DFT results

When TiWMo2Se4Te4 (space group Cm) is calculated with vdW-DF (remark: doubtful: it includes the strain energy of another functional's geometry), the energy relative to the composition-weighted average of WMoSe2Te2 and TiMoSe2Te2 in their C2/m forms is 3.161 meV/atom.